Computed values

Within r²SCAN+rVV10, one CO2 molecule in porous low-k organosilicate glass (SiCOH) with two methyl groups per three Si atoms (simulated as Si27C18O45H54) (at one cell's lowest site, centred 2.83 Å from the nearest atom of the undisturbed glass, closest contact O to H 2.72 Å, at rest) (remark: the glass is a bond-switching model) is found to have a Bader charge q_mol of the molecule of -0.03 e, a length of the molecule's longest bond of 1.170 angstrom, a largest single-atom displacement of the glass network of 0.27 angstrom and a ΔE_strain of the amorphous host of 0.01 eV. One CH4 molecule in bond-switching model of amorphous SiO2 at normal density (at one cell's bottleneck, in a ring of 7 Si and 7 O atoms, centred 2.22 Å from the nearest atom of the undisturbed glass, closest contact H to O 2.11 Å, at the transition state) was studied in r²SCAN+rVV10 (remark: the glass is a bond-switching model), where its Bader charge q_mol of the molecule equals 0.01 e, its length of the molecule's longest bond equals 1.084 angstrom, its largest single-atom displacement of the glass network equals 0.46 angstrom and its ΔE_strain of the amorphous host equals 0.55 eV.